DFT results

We ran r²SCAN ΔSCF on r²SCAN+rVV10 geometries on an F atom (bonded to Xe, and to Zr of the surface) of intact adsorbed XeF2 on hydroxyl-covered monoclinic ZrO2(-111) with a bridging OH density of 4.5 × 10¹⁴ cm⁻² (0.75 nm⁻² coverage) (remark: not checked against measurements; at best metastable, as a reacted form is lower) and found that its initial-state part of the F 1s shift (relative to F bonded to Xe in gaseous XeF2) is 0.50 eV.